DFT results

A nanosheet of Al2Si2P3Br3 in P31m, No. 157 (1L nanosheet) was studied in evGW0@r²SCAN, where its calculated smallest direct gap equals 4.503 eV.

The (100) surface of AcZnPO in P4/nmm (14.3 Å film) was studied in mBEEF, where its calculated smallest direct gap equals 1.397 eV.

Within HSE06+D3, a nanosheet of Bi2STeI2 in Pm, No. 6 (1L nanosheet) is found to have a calculated smallest direct gap of 2.414 eV.

Within HSEsol+SOC, the (110) face of BiSO3F in P2_1/m, No. 11 (7.6 Å thick film) is found to have a calculated smallest direct gap of 3.852 eV.

The (010) face of CoLaN3 in C2/m, No. 12 (8.0 Å thick film) was studied in r2SCAN meta-GGA, where its calculated smallest direct gap equals 0.415 eV.

Within HISS, SnZrSr2O6 in P2_1/c, No. 14 is found to have a calculated smallest direct gap of 7.042 eV.

The (11-20) face of AgKF6 in R-3m, No. 166 (3.8 Å thick film) was studied in HSE06 hybrid DFT, where its calculated smallest direct gap equals 3.825 eV.

Within HSE12, the (110) face of MnN in I4/m, No. 87 (10.5 Å thick film) (remark: doubtful) is found to have a calculated smallest direct gap of 0.497 eV.

A sheet of Ge2SeTe in Pmc21 (2 layers) was studied in HSE06 hybrid DFT (remark: doubtful: the cells may differ in a second way, such as a distortion that only some of them made, so their differences needn't come from the stated change), where its calculated smallest direct gap equals 0.925 eV.

Within HSEsol, a sheet of Nb2Mo3Se10 in Cm (1 layer) is found to have a calculated smallest direct gap of 0.534 eV.

Within HSE06 hybrid DFT, the (100) face of MgBa2S2I2 in I4/mmm, No. 139 (9.9 Å thick film) is found to have a calculated smallest direct gap of 3.811 eV.

Within HSE06 hybrid DFT, the (010) face of HCdOF in Pmn2_1, No. 31 (11.0 Å thick film) is found to have a calculated smallest direct gap of 3.938 eV.